[r²SCAN+SOC] LaScTl2Se4 (P2/m), Cd substituting for Sc, 1 in 4 (remark: doubtful: it includes the strain energy of another functional's geometry): substitution energy = 3.97 eV
[LDA] ordered Mg0.25Zn0.75S (#215), Bi replacing S (Bi_S), 1 in every 16 substituted (remark: doubtful: it includes the strain energy of another functional's geometry): substitution energy = 4.51 eV
[r²SCAN] Pt2PdSb2 (#166), Ga replacing Sb (Ga_Sb), 1 in every 14 substituted (remark: doubtful): substitution energy = -0.01 eV
[r²SCAN] CuRh2Ge (#225), Ru replacing Rh (Ru_Rh), 1 in every 16 substituted (remark: doubtful): substitution energy = 0.73 eV